Computed values

the InGaAs (In content 37.5%)–In0.5Al0.5As0.0625P0.9375 heterointerface, (001) orientation, at the in-plane lattice constant of In0.5Al0.5As0.0625P0.9375 was studied in HSE06 + SOC, where its conduction band offset ΔE_c (positive if lower in In0.375Ga0.625As) equals 0.514 eV, its valence band offset ΔE_v (positive if lower in In0.5Al0.5As0.0625P0.9375) equals 0.846 eV, its computed energy gap of In0.375Ga0.625As equals 0.804 eV and its computed energy gap of In0.5Al0.5As0.0625P0.9375 equals 2.16 eV.